a collision-limit estimate on r2SCAN-D4//PBE0-D3(BJ) with Lindemann falloff gives the gas-phase reaction ScCp2Cl → ScCpCl + Cp (remark: not checked against measurements) a log10 of an upper bound on the rate constant in s⁻¹ (300 °C, in 100 Pa of N2) of -15.5.

a collision-limit estimate on CCSD(T)//PBE0-D3(BJ) with Lindemann falloff gives the gas-phase reaction CH2CHCHCCH2 → CH2CHCHCCH + H (remark: not checked against measurements) a log10 of an upper bound on the rate constant in s⁻¹ (300 °C, in 100 Pa of N2) of -15.0.